Calculated properties

low-density a-InGaZnO4 model with ρ = 4.75 g·cm⁻³, In atom (bonded to 4 O and 1 H; to 5 O without the defect; 1.89 Å from the defect) at two interstitial H from a split H2 (charge 0; as one H on metal and a hydroxyl; the metals nearest to either H are Zn at 1.9 Å, In at 1.9 Å, Ga at 2.4 Å, In at 2.5 Å and Zn at 3.2 Å) / LAK on r2SCAN geometries (remark: such values missed their lab check, which had only other elements; a learned potential made the glass) / ¹¹⁵In nuclear quadrupole coupling constant (C_Q): 48 MHz
α-cristobalite SiO2(101) with 4.9 single silanols per nm², C atom (in a molecule with no bond to the surface; bonded to 3 H and C; one of 3 alike) of intact adsorbed tBuOH, coverage 0.61 per nm² / r2SCAN on r2SCAN+rVV10 geometries / ground-state QTAIM charge of C: -0.01 e / net Bader charge of the core-ionized carbon atom, core-hole charge included: -1.11 e / adsorbate Bader electron gain in the core-hole state (overstates charge transfer): 0.05 / difference between the highest and lowest initial-state C 1s shifts of like atoms: 0.06 eV
the reaction Ru(Me-amd)2(CO)2* → Ru(Me-amd)2(CO)* + CO* on Ru(0001) precovered with 4.4 C2H5 per nm², 1.59 nm² cell, Me-amd: N,N'-dimethylacetamidinate / harmonic transition-state theory on rev-vdW-DF2 (remark: this method missed its lab check on clean surfaces' barriers; the barrier may be too high, as the path starts above the reactants' lowest state; the layer rearranges into a higher form than its reference, and a lower one may exist; the search may have missed a lower arrangement of the layer; may be too fast, as any rise to the separated fragments isn't counted) / log₁₀ of the reaction probability per gas-surface collision at 300 °C, without blocking by the layer: -0.7
amorphous phase of In-Ga-Zn-O with 3:1:1 cation stoichiometry, In atom (bonded to 5 O; 3.98 Å from the defect) at an O vacancy with one H 3.9 Å away (charge -1; as H on metal; the missing O was bonded to 2 In and 1 Zn; the metals nearest to the vacant site are Ga at 1.1 Å, Zn at 1.8 Å, Zn at 2.0 Å, In at 3.3 Å and Zn at 3.4 Å) / HSE06 on r2SCAN geometries (remark: such values missed their lab check, which had only other elements; a learned potential made the glass; it may ionize in a larger cell; metals trap two of the electrons, and in HSE06 such forms are almost never as stable as charge +1; the sign means little, as η is near 1) / ¹¹⁵In nuclear quadrupole coupling constant (C_Q): -230 MHz
cubic Ir (space group Fm-3m, no. 225), Mn_Ir-C_i pair, supercell, N_sites = 108 / RPBE on rescaled r2SCAN geometries (remark: not checked against measurements; the functionals find different magnetic states; only an order of magnitude, with no vibrational entropy) / base-10 logarithm of the mass-action constant for pair formation at 100 °C (dilute solution, concentrations per host atom): 4.8 / base-10 logarithm of the mass-action constant for pair formation at 400 °C (dilute solution, concentrations per host atom): 3.1
aqueous conversion of [Ce(C4H2O4)(H2O)8]⁺ (capped square antiprismatic, doublet, ligand bound by 1 carboxyl O) to [Ce(C4H2O4)(H2O)7]⁺ (dodecahedral, doublet, ligand bound by 1 carboxyl O), balanced by liquid water; ligand, in any protonation state: maleate / r2SCAN-D4/SMD//B3LYP-D4 with no outer waters (remark: not checked against measurements; Ce's f orbital was held fixed, which can move it by several kJ/mol) / standard Gibbs energy difference (products − reactants) at 25 °C: -5.0 kJ mol⁻¹
uncovered monoclinic HfO2(-111), reaction SiH(NMe2)3 → SiH(NMe2)2* + NMe2* (dissociative adsorption), slab model with a 1.31 nm² lateral cell / r2SCAN+rVV10 / Si-O bond length of the newly formed bond in the product: 1.63 Å / N-Hf bond length of the newly formed bond in the product: 2.10 Å
gas-phase ligand exchange MoO2(acac)2 + SiH3N(CH3)2 → MoO2(N(CH3)2)(acac) + SiH3OC(CH3)(CHC(CH3)(O)), acac: acetylacetonate / PW6B95-D3(BJ)//ωB97X-D3(BJ) (remark: not checked against measurements) / singlet TS enthalpy at 298 K with respect to the isolated reactants (step 1 of 2): 67.8 kJ mol⁻¹
amorphous HfO2 film on amorphous InGaZn4O7, O atom (bonded to 3 Zn at 1.91 to 2.21 Å and 1 In at 2.17 Å; 3.7 Å from the defect's centre; 2.8 Å into the amorphous InGaZn4O7 from the interface) at an O vacancy with added 2 H (charge +2; 1.4 Å into the amorphous InGaZn4O7 from the interface) in a stack / HSE06 ΔSCF (remark: atoms' shifts narrowly missed their lab check; one small model of the interface; includes a wider rearrangement of the stack; atoms move off their sites) / ΔBE(O 1s) vs. the interior mean of defect-free amorphous InGaZn4O7: -0.40 eV
hafnon (HfSiO4), Ge dopant on a Hf site (Ge_Hf), charge +1, spin 1/2, about C1 symmetry, nucleus: Ge with 6 O at 1.89 to 2.01 Å, part of the defect, 2.91 Å from the atom with the most spin / r2SCAN on HSE06 geometries / atomic spin population (Voronoi partitioning): -0.002 electrons
Ti_Ga-doped α-Ga2O3 (R-3c) at 6.25% Ga-site occupancy (2.6×10^21 cm^-3), q = 0 dopants in a periodic supercell, undoped-host r2SCAN lattice parameters, 1 site symmetry, scalar-relativistic / LAK on r2SCAN geometries (remark: not checked against measurements; another form is close in energy, and other methods may prefer it) / computed average energy of the spin-majority Ti d gap state, referenced to the valence-band maximum: 3.87 eV / computed lower edge of the majority-spin in-gap Ti d band relative to the VBM: 3.86 eV / computed E_top of the majority-spin Ti d gap level − E_VBM: 3.88 eV / majority-spin in-gap Ti d level occupation: 100 % / fraction on Ti of the majority-spin Ti d level in the gap: 88 %
gaseous CFBr3, name: tribromofluoromethane / G0W0@ωB97X-D3(BJ)//ωB97X-D3(BJ) (remark: not checked against measurements) / BE of occupied level 8 (levels counted from the highest, degeneracies grouped): 21.5 eV / BE of occupied level 9 (levels counted from the highest, degeneracies grouped): 25.2 eV / BE of occupied level 10 (levels counted from the highest, degeneracies grouped): 27.3 eV / BE of occupied level 11 (levels counted from the highest, degeneracies grouped): 39.3 eV
the reaction SiH3CH3* → CH3* + SiH3* on Si-terminated NiSi2(111) precovered with 15.6 Ni per nm², 1.15 nm² cell / harmonic transition-state theory on rev-vdW-DF2 (remark: this method missed its lab check on clean surfaces' barriers) / log10(k1/s⁻¹), forward step, T = 200 °C: 4.4 / log10(k1/s⁻¹), forward step, T = 300 °C: 5.8 / log10(k1/s⁻¹), forward step, T = 400 °C: 6.9 / log10 of the reverse rate constant in s⁻¹ at 300 °C, per site at unit coverages: 8.0 / log10 of the reactive sticking coefficient at 300 °C: 0.0
rutile GeO2, pair made of a Ge monovacancy and a Sb dopant on a Ge site (V_Ge–Sb_Ge), charge -2, spin 1/2, about C1 symmetry, nucleus: Ge with 6 O at 1.87 to 1.94 Å, 3.27 Å from the atom with the most spin / DFT-HSE06 (remark: the isotropic part lacks core polarization) / ⁷³Ge hyperfine principal value A1 (ordered by increasing magnitude): 1.27 MHz / intermediate-magnitude principal value of the ⁷³Ge hyperfine tensor: 1.48 MHz / largest-magnitude principal value of the ⁷³Ge hyperfine tensor: 1.53 MHz
hexagonal Os (space group P6_3/mmc, no. 194), substitutional Ir (Ir_Os) / optB86b-vdW on r2SCAN geometries (remark: not checked against measurements) / E_sol(Ir) vs. bulk Ir: -0.03 eV
oxygen vacancy near the a-Al2O3/a-SiO2 interface, site in the amorphous Al2O3 film, 3.2 Å off interface 2, CN = 3 (Al) / DFT-r2SCAN (remark: one site in one model; shallow levels aren't counted; a lower structure may be missing) / lowest-formation-energy charge state with the Fermi level at the valence band edge of amorphous Al2O3: 2 e / q(EF = E_CBM), a-Al2O3: 0.00 e
bilayer of SnSSe (Se-Sn-S from the bottom) on SnSSe (S-Sn-Se from the bottom) sliding from AbC AbC to AbC BcA stacking, stacking written from the bottom layer up, anion sites capitalized / DFT (LDA) (remark: not checked against measurements) / lattice parameter fixed to that of the isolated monolayer: 3.696 Å / sliding barrier starting from the AbC AbC stacking configuration: 37.37 meV per unit cell / areal sliding energy barrier out of AbC AbC stacking: 3.159 meV/Å^2 / Eb for sliding from AbC BcA stacking: 6.46 meV per unit cell / peak sliding shear stress from the AbC AbC stacking configuration: 575 MPa
amorphous In-Ga-Zn oxide (In:Ga:Zn = 10:1:1), nearest metal to an H on metal at an O vacancy holding two H (charge 0) / HSE06 on r2SCAN geometries (remark: such values missed their lab check, which had only other elements; a learned potential made the glass; some sites include a lasting rearrangement of the glass) / ¹¹⁵In C_Q magnitude (mean of 10 In sites): 221 MHz / min. absolute ¹¹⁵In QCC (C_Q, 10 In sites): 82 MHz / maximum magnitude of the ¹¹⁵In quadrupolar coupling constant C_Q over 10 In sites: 410 MHz / site-to-site variation in the absolute ¹¹⁵In quadrupole coupling constant C_Q (1σ, 10 indium sites): 100 MHz / site-averaged ¹¹⁵In quadrupolar coupling magnitude abs(C_Q) over 3 sites bonded to 4 O and 1 H: 292 MHz / site-averaged ¹¹⁵In quadrupolar coupling magnitude abs(C_Q) over 5 sites bonded to 5 O and 1 H: 191 MHz
cubic ZnS, Au dopant on a Zn site (Au_Zn), μ_tot(q = +1) = 2 μB, μ_tot(q = 0) = 1 μB / HISS (remark: such values missed their lab check) / full width at half maximum of the emission band at 0 K for electron capture at charge +1: 0.20 eV
SiBrCH3 on Si-terminated ZrSi2(021) (cell axes c < a < b) / rev-vdW-DF2 / minimum Si-Si bond length between adsorbate and surface: 2.41 Å / closest Si(ads)–Zr(surf) contact: 3.29 Å / C–H bond distance in the adsorbate: 1.10 Å / C–Si bond distance in the adsorbate: 1.89 Å / Si–Br bond distance in the adsorbate: 2.32 Å
wurtzite GaN (space group P6_3mc, no. 186), pair made of H at an interstitial site and a Fe dopant on a Ga site (H_i–Fe_Ga), spin state with total moment 5 μB for defect charge +1 and 4 μB for defect charge 0, metastable form of the defect at charge 0 / DFT-r2SCAN / configuration coordinate displacement ΔQ for the +1/0 transition: 2.88 amu^½ Å / max. atomic displacement, +1/0: 0.30 Å
structurally distorted (100)-oriented cubic TaN with a bare surface, Sn atom (in ClSn; bonded to Cl, and to Ta of the surface) of reacted SnCl4 (split into Cl2Sn (on Ta) and 2 × Cl (on Ta)), adsorbed at an areal density of 0.65/nm² / r2SCAN+rVV10 (remark: the thin slab distorts; the surface is metastable, as it has a lower form; other products may be lower) / Sn–Cl bond length: 2.79 Å / distance from adsorbate Sn to the bonded surface Ta atom: 2.91 Å / perpendicular height above the outermost heavy atom of the adsorbate-free substrate: 2.3 Å
H interstitial in amorphous Sn-Zn-O (Sn:Zn = 1:1), 155-atom model no. 2, EF = E_CBM, chemical potential from ½H2 / HISS (remark: a learned potential made the glass; not checked against measurements; includes a lasting rearrangement of the glass) / lowest formation energy over all sites for a hydroxyl next to two trapped electrons at charge -1: -0.49 eV
HfZrO4 (space group Pc, no. 7), pair made of a Si dopant on a Hf site and a Ga dopant on a Hf site (Si_Hf–Ga_Hf), polar orthorhombic phase, Hf and Zr in alternate (001) planes, charge 0, spin 1/2, about C1 symmetry, nucleus: O with 1 Si at 1.91 Å, 1 Hf at 2.10 Å, 1 O at 2.17 Å and 1 Zr at 2.23 Å, 2.17 Å from the atom with the most spin / r2SCAN on HSE06 geometries (remark: a lower, rearranged state exists; in a test radical the isotropic part was over 25% off the all-electron value) / ¹⁷O hyperfine coupling (Axx + Ayy + Azz)/3: -73.3 MHz / ¹⁷O anisotropic hfi parameter (A∥ − a)/2: -47.6 MHz
Si dangling bond bonded to two Si atoms and one Ge atom near the SiO2/strained Si0.5Ge0.5(001) interface, Si0.5Ge0.5 at the in-plane lattice constant of Si, 0.8 Å into the Si0.5Ge0.5 from interface 2, total charge +1, reaction: Si-H + H in a bond of the channel → bare Si + H2 / HSE06 + transition-state theory with a kT/h prefactor (remark: one path at one site in one model; the H2 is bound to the site; this method missed its lab check) / log10 of the ZPE-corrected reverse rate constant in s⁻¹ at 125 °C: 8.9 / log10 of the ZPE-corrected reverse rate constant in s⁻¹ at 400 °C: 10.7
reaction MoCp2Cl2* → MoCpCl2* + (Cp)* on Mo(110) precovered with 6.8 Cl per nm², slab area 1.75 × 10⁻¹⁴ cm² per cell / harmonic transition-state theory on optB88-vdW//rev-vdW-DF2 (remark: the same calculation in rev-vdW-DF2 missed its lab check on clean surfaces' barriers; the path may rise further; any barrier to entering the layer is left out; only an estimate, as no saddle converged; may be too fast, as any rise to the separated fragments isn't counted) / log₁₀ of the reaction probability per gas-surface collision at 300 °C, without blocking by the layer: -3.5
cubic W (space group Im-3m, no. 229), C atom adsorption on the (110) surface, C adsorbed at the step of unreconstructed vicinal (5 4 -1), binding to 1 W at the edge, 1 on the terrace and 2 at the foot of the step, 11.6 Å wide terraces, one C every 8.2 Å along the [1-11] step direction / DFT-PBEsol (remark: not checked against measurements) / energy relative to the most stable terrace site: 0.15 eV
diamond cubic Si, pair made of a Si self-interstitial and substitutional Ge (Si_i–Ge_Si), μ_tot(q = +2) = 0 μB, μ_tot(q = +1) = 1 μB / DFT-HSE06 (remark: one charge is never the lowest (negative U); such values missed their lab check) / E_rel (q = +2, from the q = +1 geometry): 0.35 eV / SHR in charge state +2, from the geometry of charge state +1: 18 / effective vibrational energy ħΩ of the charge +2 state along the +2/+1 configuration coordinate: 19 meV / effective vibrational energy ħΩ of the charge +1 state along the +2/+1 configuration coordinate: 18 meV / PL FWHM (0 K, hole capture, initial charge +1): 0.20 eV
rock-salt PbSe (space group Fm-3m), interstitial Mg / DD-RSH-CAM (remark: a further charge may be stable; a lower state may be missing; this method missed its lab check) / most positive stable charge: 2 e / lowest stable net charge: 0.00 e
the gas-phase ion-pair formation e⁻ + In(OH)(Me-amd)2 → In(OH)(Me-amd)⁺ + Me-amd⁻ + e⁻, Me-amd: N,N'-dimethylacetamidinato / PBE0-D3(BJ)//ωB97X-D3(BJ) (remark: not checked against measurements) / reaction threshold energy from thermochemistry at 0 K: 7.69 eV
bond-breaking step HCHO* → CH2* + oxygen adatom on rhodium (111) with a preadsorbed CH2CHCH2 density of 3.0 nm⁻², slab area 1.01 × 10⁻¹⁴ cm² per cell / harmonic transition-state theory on RPBE//rev-vdW-DF2 / log10(k1/s⁻¹), forward step, T = 200 °C: 1.4 / log10(k1/s⁻¹), forward step, T = 300 °C: 3.5 / log10(k1/s⁻¹), forward step, T = 400 °C: 5.0 / log10 of the reverse rate constant in s⁻¹ at 300 °C, per site at unit coverages: 2.4
clean rutile TiO2(110), ordered monolayer of the carboxylic acid C11H5F17O2 (R-COOH → RCOO* + H*, R = 1H,1H,2H,2H-perfluorodecyl, H* on a surface anion), coverage 2.09 molecules nm⁻², 2 per surface cell / BEEF-vdW on rev-vdW-DF2 geometries (remark: not checked against measurements; sensitive to the slab's thickness) / SAM formation energy per molecule vs the unfunctionalized surface and gas-phase precursor (negative if exothermic): -2.14 eV